Q: What does r2SCAN give for one impact of a neutral 8 eV He atom on bare W(100) (incident along the normal, on a line that passes 0.77 Å from W at the top and 1.23 Å from W 1.5 Å below the top, slab at 0 K, at the moment of the greatest force on the projectile) (remark: not checked against measurements; one trajectory, not a mean)?
A: The potential energy (relative to the slab at rest and the projectile far away) is 6.01 eV.

Task: estimate the rev-vdW-DF2//r²SCAN+rVV10 result for the reaction Zr* + 4 F* + CH3OH(g) → Zr vacancy + ZrF3(OCH3)(g) + HF(g) at a top Zr atom (originally bonded to 6 F) on ZrF4(-111) in the β phase (simulation cell with a 1.80 nm² cross-section parallel to the surface) (remark: r2SCAN+rVV10 missed its lab check on which materials etch).
Answer: overall reaction energy per atom removed 2.37 eV

Q: What does HSE06 give for B on C's site next to a vacancy of C in C (Fd-3m) (charge 0, spin 1/2, about Cs symmetry, nucleus: C with 4 C at 1.54 to 1.56 Å, 2.44 Å from the atom with the most spin, mean of 2 alike, the lower in isotropic coupling's size of 2 such) (remark: may be spin-contaminated)?
A: The isotropic ¹³C hyperfine coupling a is 24.3 MHz, the axial ¹³C hyperfine coupling b (A∥ = a + 2b) is 3.89 MHz, the net spin on the atom (in its Voronoi cell) is 0.029 electrons, the net s spin on the atom (in its PAW sphere) is 0.004 electrons and the net p spin on the atom (in its PAW sphere) is 0.018 electrons.

Task: estimate the r2SCAN result for the 12 O atoms (those within 4 Å of the defect) at an O vacancy (charge +2; the missing O was bonded to 3 Ga; nearest metals Ga at 2.3 Å, Ga at 2.3 Å, Ga at 2.6 Å, Ga at 2.8 Å and Ga at 3.5 Å) in a-GaZnO (Ga:Zn = 5:1) (remark: not checked against measurements; a learned potential made the glass; without the cell's charged background, about 0.2 eV higher per unit of positive charge).
Answer: mean initial-state O 1s binding-energy shift (relative to the same atoms without the defect) -0.06 eV

Task: estimate the ωB97M-V//ωB97X-D3(BJ) result for the gas-phase ion-pair formation e⁻ + WOCl3 → WOCl2⁺ + Cl⁻ + e⁻ (remark: not checked against measurements).
Answer: thermochemical threshold energy at 0 K 8.95 eV

Q: What does ωB97M-V//ωB97X-D3(BJ) give for the gas-phase dissociative ionization e⁻ + Ir(CO)(PMe3) → Ir(CO)⁺ + PMe3 + 2 e⁻ (remark: not checked against measurements)?
A: The thermochemical threshold energy at 0 K is 10.71 eV.

Q: What does r²SCAN+rVV10 give for ZnMe2 adsorbed on bare Cu(111) (coverage 1.14 per nm², reacted: split into ZnCH3 (on Cu) and CH3 (on Cu), 1 Zn-C bond opened)?
A: The net Bader charge on the adsorbate's original atoms is -0.18 e and the work function change on adsorption is -0.30 eV.

Task: estimate the transition-state theory on HSE06-D3(BJ)//r²SCAN+rVV10 result for MoO2Cl2 adsorbed on a full inhibitor layer of 1,2,4-triazole (bound by triazole + NH2* → C2H2N3* + NH3; 3.4 per nm²), less one molecule per cell, on amorphous Si3N4 with 4.3 NH2 and 4.3 NH per nm² (1.16 nm² cell, gas at 10 Pa) (remark: not checked against measurements; one patch of a glass that a learned potential made; the slab has a lower form; with estimated vibrations).
Answer: log10 of the equilibrium fractional coverage by the intact molecule, ignoring reactions (400 °C) -3.1

Q: What does r²SCAN-D4/SMD//B3LYP-D4 give for Si–O bond cleavage in SiH2(OH)–OSiH3 (HSQ cluster model) by OH⁻ in aqueous solution (3 additional explicit water molecules, 1 M etchant, associative mechanism) (remark: this method missed its lab check)?
A: The Gibbs energy barrier at 25 °C (largest rise from the reactants or any minimum reached first) is 43.9 kJ/mol and the log10 of the Eyring rate per bond in s⁻¹ (25 °C, 1 mol/L of etchant) is 5.1.

Q: What does DD-PBE0 on HSE06 geometries give for a pair made of an interstitial Fe atom and an interstitial H atom in diamond cubic elemental silicon (q = 0, S = 3/2, approximate Cs symmetry)?
A: The net spin on all the Fe atoms is 2.51 electrons, the net spin on all the H atoms is 0.02 electrons and the net spin on all the Si atoms is 0.47 electrons.

Task: estimate the r²SCAN ΔSCF on r²SCAN+rVV10 geometries result for a Si atom (bonded to F and 3 C) of intact adsorbed SiMe3F on clean Ru(0001) (θ = 0.99 nm⁻²) (remark: not checked against measurements; at best metastable, as a reacted form is lower).
Answer: initial-state part of the Si 2p3/2 shift (relative to Si bonded to F and 3 C in gaseous SiMe3F, after adding the adsorbate-free surface's work function) 1.28 eV

Q: What does PBEsol ΔSCF on r²SCAN+rVV10 geometries give for a Cl atom (bonded to Ti of the surface) of the adsorbed product of the step MoO2Cl* → MoO2* + Cl* (earlier: MoO2Cl2 dissociates at its bond to Cl) on TiO2(101) (anatase, clean surface) (θ = 0.86 nm⁻²) (remark: its lab check passed, but had no case like this; the product may have lower forms)?
A: The core-level Cl 2p3/2 binding energy (from the vacuum level of the adsorbate-free surface, calibrated to one measured line) is 203.14 eV.

Task: estimate the HSE06 on r²SCAN geometries result for an O atom (neighbours In at 2.12 Å (which has 5 O), In at 2.24 Å (6 O), In at 2.26 Å (5 O), In at 2.30 Å (6 O); 6.18 Å from the defect) at an O vacancy holding one H (charge 0; as H on metal; the missing O was bonded to 2 In and 2 Zn; nearest metals In at 2.0 Å, Zn at 2.1 Å, In at 2.2 Å, Zn at 2.3 Å and Zn at 3.0 Å) in a-InZnO (In:Zn = 1:1) (remark: a learned potential made the glass; it may ionize in a larger cell; this form is never the stable one in HSE06).
Answer: net s spin on the atom (in its PAW sphere) 0.007 electrons and net p spin on the atom (in its PAW sphere) 0.060 electrons

Q: What does HISS give for a pair made of a N substitutional and a single vacancy in diamond-cubic germanium (net magnetization 1 μB (q = 0), 0 μB (q = -1)) (remark: the spin is unsure; a lower electronic state was found; from an extrapolated curve; such barriers missed their lab check, and real ones can be far lower)?
A: The classical capture barrier from the configuration-coordinate curves (hole capture at charge -1) is 0.06 eV.

Q: What does harmonic transition-state theory on RPBE//rev-vdW-DF2 give for the reaction SiHI3* → SiI3* + H* on Si-terminated TaSi2(10-12) (remark: the reactant is unbound in this method, so this means little)?
A: The log10 of the forward rate constant in s⁻¹ (200 °C) is 9.4, the log10 of the forward rate constant in s⁻¹ (300 °C) is 10.0 and the log10 of the forward rate constant in s⁻¹ (400 °C) is 10.4.

Q: What does ωB97M-V//r²SCAN+rVV10 give for the reaction Hf(NEtMe)4 → HfC12H32N4(H)* (in which the surface's O-H bond parts, with what it took from the surface in brackets; Hf(NEtMe)4 = tetrakis(ethylmethylamido)hafnium) at a full inhibitor layer of acetic acid (bound by AcOH + OH* → C2H3O2* + H2O; 6.7 per nm²), less one molecule per cell, on amorphous HfO2 with 6.7 OH/nm² (cell footprint 1.19 nm²) (remark: not checked against measurements; crowded by its periodic images; one patch of a glass that a learned potential made)?
A: The activation barrier (from the adsorbed state) is 0.80 eV.

Task: estimate the r²SCAN + Boltzmann transport with a constant mean free path result for antiperovskite Y3TlC (Pm-3m) (r2SCAN structure) (remark: this method missed its lab check; its Fermi surface is small, so slight doping could change this greatly).
Answer: ordinary weak-field Hall coefficient at 295 K (negative if electron-like) -255 ×10⁻¹⁰ m³/C

Q: What does r2SCAN give for a V_O filled by one H in amorphous In-Zn-O, In:Zn = 2:1 (q = +1, d(H–In) = 1.79 Å, 2.20 Å, d_min(H···O) = 2.77 Å) (remark: a learned potential made the glass; this method's wavenumbers just missed their lab check)?
A: The highest harmonic wavenumber of H is 1597 cm-1 and the Bader charge of H is -0.44 e.

Task: estimate the dielectric-dependent range-separated hybrid r²SCAN result for intralayer Si interstitial in free-standing monolayer 2H-WSe2 (remark: the same atoms are lower as another defect; such values missed their lab check).
Answer: transition level above valence band (+1/0) 0.27 eV, transition level below conduction band (+1/0) 2.31 eV, transition level relative to the vacuum level (+1/0) -5.50 eV, transition level above valence band (0/-1) 2.65 eV, transition level below conduction band (0/-1) -0.08 eV and transition level relative to the vacuum level (0/-1) -3.11 eV

Task: estimate the r²SCAN on r²SCAN+rVV10 geometries result for a Br atom (bonded to 2 Ru and Al of the surface; one of 2 alike) of reacted SiBr4 (split into BrSi (on Ru), 2 × Br (on Al and Ru) and Br (on Ru)) on clean RuAl(110) surface (θ = 1.00 nm⁻²) (remark: other products may be lower).
Answer: Bader charge of Br (ground state) -0.45 e, Bader charge of Br (with the core hole, counting its charge) -0.01 e and adsorbate's gain of Bader electrons with the core hole (which overstates the charge transfer) 0.67

Q: What does optB88-vdW//rev-vdW-DF2 give for the elementary step SiBr2N(CH3)2* + * → SiBrN(CH3)2* + Br* on NbSi2(10-12) with Si termination (remark: not checked against measurements)?
A: The reaction energy (each species adsorbed separately) is -0.42 eV.

Task: estimate the r2SCAN result for Ni substituting for Si at the Σ5 (310)[001] symmetric tilt grain boundary in fluorite NiSi2 (one antisite atom per 0.92 nm²) (remark: not checked against measurements; the fracture surfaces are metastable; the cut leaves faces that lie above the crystal's plain ones).
Answer: Rice-Wang change in the work of separation per antisite atom (negative if embrittling) (antisite atom at its most stable site on either fracture surface) 0.01 eV, change in the work of separation per area (antisite atom at its most stable site on either fracture surface) 0.00 J/m² and free-surface segregation energy from a substitutional site in bulk NiSi2 (negative if bound) (antisite atom at its most stable site on either fracture surface) 0.27 eV

Task: estimate the r2SCAN result for a Zn atom (bonded to 4 O at 1.92 to 1.97 Å) in a-InZnO (In:Zn = 5:1) (no defects, quench #2) (remark: such values missed their lab check; a learned potential made the glass).
Answer: quadrupole coupling C_Q of ⁶⁷Zn -16.8 MHz and field-gradient asymmetry η 0.20

Q: What does r²SCAN+rVV10//rev-vdW-DF2 give for IrF3 on the silicon-terminated IrSi(011) surface, Miller index referred to axes b < a < c (remark: the same calculation in rev-vdW-DF2 missed its lab check on binding energies; some starts fell apart, so it may be short-lived)?
A: The harmonic free energy of adsorption at 10 Pa (200 °C) is -4.04 eV, the harmonic free energy of adsorption at 10 Pa (300 °C) is -3.75 eV and the harmonic free energy of adsorption at 10 Pa (400 °C) is -3.46 eV.

Task: estimate the ωB97M-V//ωB97X-D3(BJ) result for the gas-phase dissociation Rh(allyl)(CO)3⁺ → Rh(CO)3⁺ + allyl (remark: not checked against measurements).
Answer: dissociation energy at 0 K 2.29 eV

Task: estimate the r2SCAN result for Cu2Al3 (P-3m1) (remark: not checked against measurements).
Answer: electron-phonon coupling constant λ 0.230, transport electron-phonon coupling constant λ_tr (along a) 0.233, transport electron-phonon coupling constant λ_tr (along c) 0.237 and logarithmic average phonon energy ω_log 22.0 meV

Task: estimate the PBE0-D3(BJ)/SMD//B3LYP-D4 result for the reaction HF + Si(OH)(OSiH3)3 → SiF(OSiH3)3 + H2O in aqueous solution (undissociated solutes at 1 mol L⁻¹ in pure water, no explicit solvent molecules) (remark: checked against only a few measurements; the continuum hydrates HF too weakly).
Answer: Gibbs energy of reaction at 25 °C -30.5 kJ/mol

Task: estimate the r²SCAN+rVV10 result for AlMe3 adsorbed on AlN(10-10), with one OH on each top Al and one H on each top N (coverage 1.08 per nm², intact) (remark: the surface is metastable, as it has a lower form).
Answer: deformation energy of the surface 0.35 eV, deformation energy of the adsorbate 0.38 eV, interaction energy of the deformed adsorbate and surface -2.19 eV and nonlocal dispersion term of the adsorption energy -0.34 eV

Task: estimate the r²SCAN+rVV10 result for titanium-doped HfO2 in the polar Pca2_1 phase, Ti on 6.25% of cation sites (biaxially strained (-3%) (111) film, single Hf30Ti2O64 SQS, coherent polarization reversal, O-crossing path through Pbcm (cation planes traversed)) (remark: not checked against measurements).
Answer: switching barrier 119.2 meV per formula unit, energy of the reversed state relative to the start, with the dopants left in place -5.0 meV per formula unit, spontaneous polarization (half the charge switched along c) 65.6 μC/cm² and spontaneous polarization (normal to the film) 39.6 μC/cm²

Q: What does rev-vdW-DF2 give for atomic H on the Al-terminated θ-CuAl2(001) surface (H coverage 9.6 atoms/nm² (7 per cell), most weakly bound adatom at its most stable site, the rest staying adsorbed)?
A: The vibrational frequency of H in the fixed host (lowest of three modes) is 395 cm⁻¹, the vibrational frequency of H in the fixed host (middle of three modes) is 478 cm⁻¹ and the vibrational frequency of H in the fixed host (highest of three modes) is 1755 cm⁻¹.

Task: estimate the DD-r²SCAN result for an interstitial N atom in α-quartz silicon(IV) oxide (P3_221) (total magnetization (μB): 1 for q = -2, 0 for q = -3, metastable minimum for q = -2) (remark: one charge is never the lowest (negative U); an unsure charge correction).
Answer: transition level above valence band (-2/-3) 7.39 eV and transition level below conduction band (-2/-3) 3.19 eV

Q: What does r²SCAN+rVV10 give for InCl3 on O-precovered Ir(111) (quarter monolayer, fcc hollows, 2×2 periodicity) (0.98 intact molecules per nm²) (remark: not checked against measurements; partly dissociated, with a bond stretched by over 18%; counts from the monomer, though the vapour can be largely dimers)?
A: The adsorption energy (negative if bound) is -2.88 eV.